Crystal  Space group  Functional  Remark  ΔH_mix relative to TiAg2 (P4/nmm) and TiAu2 (P4/nmm) [meV atom⁻¹]
AgAu3Ti2  #74  OFR2  doubtful: it includes the strain energy of another functional's geometry  -54.28
Ag3Au5Ti4  #44  r2SCAN  doubtful: the cell and its end members may not have kept one structure  -12.06